{"compound": "hafnium osmium arsenide (HfOsAs)", "space_group": "P31m", "system": "neutral missing Hf atom (v_{Hf}), calculated in a cell of 27 atoms", "method": "optB88-vdW", "average DOS within approximately ±0.4 eV of the Fermi level [states/eV per atom]": 0.381}
{"compound": "intermetallic Y₂ScCu₃", "space_group": "P4/mmm", "system": "neutral missing Y atom (v_{Y}), calculated in a cell of 24 atoms", "method": "DFT-LDA", "average DOS within approximately ±0.4 eV of the Fermi level [states/eV per atom]": 0.821}
{"compound": "intermetallic TaMoFe₄", "space_group": "F4̄3m", "method": "GGA-PBEsol", "average DOS within approximately ±0.4 eV of the Fermi level [states/eV per atom]": 1.403, "degree of spin polarisation around E_F [%]": 3.69, "maximum site-projected spin moment [μB]": 1.022}
{"compound": "intermetallic W₃Pt", "space_group": "Pm3̄n", "method": "GGA-PBEsol", "average DOS within approximately ±0.4 eV of the Fermi level [states/eV per atom]": 0.879}
{"compound": "Sc4ZrPd5", "space_group": "P4/mmm", "system": "Mg substituting for Sc (site 2 of 2), 25% Mg", "method": "optB86b-vdW", "average DOS within approximately ±0.4 eV of the Fermi level [states/eV per atom]": 0.702}
{"compound": "intermetallic Zr₂WMo₃", "space_group": "R3̄m", "system": "neutral W on the Mo site (W_{Mo}), calculated in a cell of 24 atoms", "method": "vdW-DF3-opt1", "average DOS within approximately ±0.4 eV of the Fermi level [states/eV per atom]": 0.608}
{"compound": "platinum silver fluoride (PtAgF₆)", "space_group": "P3̄1c", "system": "neutral missing Pt atom (v_{Pt}), calculated in a cell of 48 atoms", "method": "r²SCAN", "average DOS within approximately ±0.4 eV of the Fermi level [states/eV per atom]": 0.434}
{"compound": "Zr5SeO7", "space_group": "R3m", "method": "MVS", "average DOS within approximately ±0.4 eV of the Fermi level [states/eV per atom]": 0.259}
{"compound": "PtSeTe", "space_group": "C2/m", "system": "neutral H interstitial (Hᵢ), calculated in a cell of 36 atoms", "method": "HSE", "average DOS within approximately ±0.4 eV of the Fermi level [states/eV per atom]": 0.241}
{"compound": "Ba2MgGa3Al4", "space_group": "P-4m2", "system": "neutral Al vacancy (site 3 of 3), 30-atom cell", "method": "r²SCAN", "average DOS within approximately ±0.4 eV of the Fermi level [states/eV per atom]": 0.333}
{"compound": "NiAs-type PtSn", "space_group": "P63/mmc", "system": "Mn substituting for Pt, 6.25% Mn", "method": "r²SCAN", "average DOS within approximately ±0.4 eV of the Fermi level [states/eV per atom]": 0.383, "degree of spin polarisation around E_F [%]": -5.09, "net spin magnetisation per cell [μB]": 3.239, "maximum site-projected spin moment [μB]": 3.682}
{"compound": "Fe3Co7Pd2", "space_group": "Pmmm", "system": "neutral H interstitial, 36-atom cell", "method": "HSE", "remark": "doubtful: the cells may be in different spin or electronic states, so their differences needn't come from the stated change", "average DOS within approximately ±0.4 eV of the Fermi level [states/eV per atom]": 0.349, "degree of spin polarisation around E_F [%]": -41.44, "net spin magnetisation per cell [μB]": 71.44}
{"compound": "intermetallic WCr₄Al", "space_group": "F4̄3m", "system": "Mn-on-Cr substitution (Mn_{Cr}), 1 of 16 replaced", "method": "HSE", "average DOS within approximately ±0.4 eV of the Fermi level [states/eV per atom]": 0.427}
{"compound": "AlIn₂Ga₃As₂Sb₄", "space_group": "C222", "method": "r2SCAN+D3(BJ)-ATM+SOC", "average DOS within approximately ±0.4 eV of the Fermi level [states/eV per atom]": 0.365}
{"compound": "hafnium zinc antimonide (Hf₅ZnSb₃)", "space_group": "P6₃/mcm", "system": "neutral missing Zn atom (v_{Zn}), calculated in a cell of 36 atoms", "method": "optPBE-vdW", "average DOS within approximately ±0.4 eV of the Fermi level [states/eV per atom]": 0.560}
{"compound": "Pd2SnTe3Se3", "space_group": "Cm", "system": "neutral Pd vacancy (site 1 of 2), 27-atom cell", "method": "r²SCAN", "average DOS within approximately ±0.4 eV of the Fermi level [states/eV per atom]": 0.449}
{"compound": "Ba5V5O14", "space_group": "P-3m1", "method": "MGGAC", "average DOS within approximately ±0.4 eV of the Fermi level [states/eV per atom]": 0.257, "degree of spin polarisation around E_F [%]": 98.92, "maximum site-projected spin moment [μB]": 2.058}
{"compound": "Heusler MnCo₂Si", "space_group": "Fm3̄m", "system": "Au-on-Si substitution (Au_{Si}), 25% Au doping", "method": "MS1", "average DOS within approximately ±0.4 eV of the Fermi level [states/eV per atom]": 0.512, "degree of spin polarisation around E_F [%]": 0.26, "net spin magnetisation per cell [μB]": 19.56, "maximum site-projected spin moment [μB]": 3.272}
{"compound": "D019 Ti3In", "space_group": "P63/mmc", "system": "Pd substituting for In, 1 in 6", "method": "HSE", "average DOS within approximately ±0.4 eV of the Fermi level [states/eV per atom]": 0.780}
{"compound": "Mg6Ag5Sn", "space_group": "Immm", "system": "Sb substituting for Sn, 1 in 4", "method": "HSE", "average DOS within approximately ±0.4 eV of the Fermi level [states/eV per atom]": 0.241}
{"compound": "Cs₂Cd₂AsBi", "space_group": "P4mm", "system": "Al-on-Cd substitution (Al_{Cd}), 1 of 8 replaced", "method": "vdW-DF-C09", "average DOS within approximately ±0.4 eV of the Fermi level [states/eV per atom]": 0.128}
{"compound": "EuNbO4", "space_group": "C2/c", "method": "MS-PBEl", "average DOS within approximately ±0.4 eV of the Fermi level [states/eV per atom]": 0.487, "degree of spin polarisation around E_F [%]": 99.66, "maximum site-projected spin moment [μB]": 5.962}
{"compound": "SnPt₂S₂Se₄", "space_group": "Cm", "system": "neutral Sn on the Pt site (Sn_{Pt}) (next to 6 Se), calculated in a cell of 36 atoms", "method": "rVV10", "remark": "doubtful: the average over energy may be far from the value at the Fermi level itself, and can even change the other way", "average DOS within approximately ±0.4 eV of the Fermi level [states/eV per atom]": 0.151}
{"compound": "CuGe₂P₃", "space_group": "Imm2", "system": "neutral interstitial P (Pᵢ), calculated in a cell of 30 atoms", "method": "BEEF-vdW", "average DOS within approximately ±0.4 eV of the Fermi level [states/eV per atom]": 0.141}